An O atom (bonded to 1 In and 2 Ga; 3.28 Å from the defect) at interstitial H (charge +1; as a hydroxyl; nearest metals Zn at 2.3 Å, Zn at 2.4 Å, Ga at 2.5 Å, Ga at 2.8 Å and In at 3.2 Å) in amorphous InGaZnO4 (cooled at 270 K/ps) was studied in HSE06 on r2SCAN geometries (remark: such values missed their lab check; a learned potential made the glass), where its ¹⁷O quadrupolar coupling constant C_Q equals 5.74 MHz.